Calculated properties

r2SCAN+U predicts that LiV4O8 (Pm) has an E_form of -2.5 eV/atom.
HSE06 predicts that orthorhombic AlPO4 (C222, #21) has an E_form of -2.8 eV/atom. In the lab, AlPO4 (α, berlinite) shows a formation enthalpy of -1733.8 kJ/mol (298.15 K).
PBE gives tetragonal BaMnNiAs2 (P4/nmm, #129) an E_form of -0.7 eV/atom.
r2SCAN predicts that tetragonal FeReO5 (P4/n, #85) has an E_form of -1.6 eV/atom.
r2SCAN gives triclinic Ra9Pr4W11O48 (P1, #1) an E_form of -2.9 eV/atom.
PBE predicts that pašavaite (Pd3Pb2Te2) has an E_form of -0.4 eV/atom.
PBE gives trigonal SrIn2AsP (P-3m1, #164) an E_form of -0.6 eV/atom.
PBE predicts that orthorhombic CsBaICl2 (Pnma, #62) has an E_form of -2.2 eV/atom.
r2SCAN predicts that W3O8Cl2 (P6) has an E_form of -2.1 eV/atom.
r2SCAN gives LiMgAlF6 (P321) an E_form of -3.7 eV/atom.
r2SCAN+rVV10 gives monoclinic Hf3TeSe2S3 (Cm, #8) an E_form of -1.6 eV/atom.
r2SCAN gives orthorhombic NiSeO3 (Pnma, #62) an E_form of -1.0 eV/atom. Experiment gives NiSeO3 (phase not stated) a formation enthalpy of -135.6 kcal/mol (298 K).